First-principles data

| Crystal | Symmetry | Functional | Remark | Computed fundamental gap from G0W0 without electron–hole interaction [eV] |
|---|---|---|---|---|
| HfSn2O6 | #136 | G0W0@r²SCAN, before the exciton | - | 4.65 |
| DyICl2 | C2/m | G0W0@r²SCAN, before the exciton | 4f levels left out | 5.96 |
| H8Si9C4O15F6 | #1 | G0W0@r²SCAN, before the exciton | - | 7.93 |
| ordered Mg0.5Zn0.5O | #141 | G0W0@r²SCAN, before the exciton | - | 4.45 |
| CdInBr3 | #62 | G0W0@r²SCAN, before the exciton | - | 3.55 |
| ScSnS2Br | #62 | G0W0@r²SCAN, before the exciton | - | 2.92 |
| ScAlO3 perovskite | - | G0W0@r²SCAN, before the exciton | - | 7.66 |
| MgGa2SiP4 | #31 | G0W0@r²SCAN, before the exciton | - | 2.45 |
| PbSeO4 | #15 | G0W0@r²SCAN, before the exciton | - | 5.27 |
| Sn2GeO6 | #136 | G0W0@r²SCAN, before the exciton | - | 3.43 |
| layered alpha-LiAlO2 | - | G0W0@r²SCAN, before the exciton | - | 10.10 |
| TaVO5 | #62 | G0W0@r²SCAN, before the exciton | - | 4.01 |
| tetragonal rutile SnO2 | - | G0W0@r²SCAN, before the exciton | - | 3.42 |
| Ge6Si6PoS23 | #1 | G0W0@r²SCAN, before the exciton | - | 3.00 |
| Sc3RhS6 | #43 | G0W0@r²SCAN, before the exciton | - | 2.39 |
| Zr3O3N2 | Cmcm | G0W0@r²SCAN, before the exciton | - | 4.38 |
| ThHfO4 | #15 | G0W0@r²SCAN, before the exciton | - | 7.09 |
| rock-salt ZnS | - | G0W0@r²SCAN, before the exciton | - | 0.88 |
| LuAlO3 | #62 | G0W0@r²SCAN, before the exciton | - | 8.77 |
| H4Si2C2OF2 | #44 | G0W0@r²SCAN, before the exciton | - | 8.34 |
| ordered Hf0.5Ti0.5O2 | #2 | G0W0@r²SCAN, before the exciton | - | 5.20 |
| Ca9CdO10 | #65 | G0W0@r²SCAN, before the exciton | - | 4.32 |
| Pb2HfO6 | #60 | G0W0@r²SCAN, before the exciton | - | 2.08 |
| LiMgCdGaO4 | #7 | G0W0@r²SCAN, before the exciton | - | 4.58 |